We ran r2SCAN on dilute-limit As incorporation in ZrAl4C4 (#164) and found that its ΔH_sol(As on C site) is 0.01 eV, its solution energy of As on the C site at saturation is 0.88 eV and its As_C defect relaxation volume ΔV_rel is 14.9 Å³.

When dilute-limit As incorporation in Ti3MoC3 (#63) is calculated with r2SCAN, the ΔH_sol(As on C site) is 1.72 eV, the solution energy of As on the C site at saturation is 2.85 eV and the As_C defect relaxation volume ΔV_rel is 12.0 Å³.